Computed values

Task: estimate the SevenNet-0 (machine-learned potential) result for ordered Si0.5Sn0.5(0 0 1) in Fmmm, no. 69 (H-terminated 5.5 Å slab).
Answer: γ (relative to bulk and molecular H2) 0.899 J/m^2

Q: What does PET-OMat-S (machine-learned potential) give for ordered Sn0.5Ge0.5(0 0 1) in P21, no. 4 (H-terminated 15.1 Å slab)?
A: The γ (relative to bulk and molecular H2) is 0.583 J/m^2.

Task: estimate the PET-OMat-S (machine-learned potential) result for the (100) surface of Ge4Si in C2/m (5.7 Å film, hydrogen-capped).
Answer: γ (relative to bulk and molecular H2) 0.341 J/m^2

Q: What does PBEsol+D3 give for the (100) surface of Sn3Ge2Si in I-4m2 (8.6 Å film, hydrogen-capped) (remark: doubtful: it includes the strain energy of another functional's geometry)?
A: The γ (relative to bulk and molecular H2) is 0.481 J/m^2.

Task: estimate the PBEsol result for ordered Sn0.25Si0.25Ge0.5(0 1 0) in Pmc21, no. 26 (H-terminated 7.1 Å slab).
Answer: γ (relative to bulk and molecular H2) 0.373 J/m^2

Task: estimate the r2SCAN result for ordered Sn0.25Ge0.75(1 1 0) in Pmm2, no. 25 (H-terminated 10.6 Å slab).
Answer: γ (relative to bulk and molecular H2) 0.441 J/m^2

Task: estimate the PBEsol result for Ge5Si(1 0 0) in P21, no. 4 (H-terminated 11.8 Å slab).
Answer: γ (relative to bulk and molecular H2) 0.336 J/m^2

Q: What does r2SCAN give for GeSi5(0 1 0) in P21/m, no. 11 (H-terminated 3.9 Å slab)?
A: The γ (relative to bulk and molecular H2) is 0.162 J/m^2.